Simulation summary

Crystal & Case & Method & Remark & ⁷⁵As NQCC [MHz] & net unpaired spin inside the atomic Voronoi polyhedron [electrons] \\
\hline
zincblende GaAs & complex formed by a Ga antisite on the As site and Si incorporated on the As sublattice, charge 0, spin 1/2, about C1 symmetry, nucleus: As with 4 Ga at 2.46 to 2.48 Å, 3.82 Å from the atom with the most spin & PBEsol on HSE06 geometries & sensitive to the k-mesh & 22.6 & 0.032 \\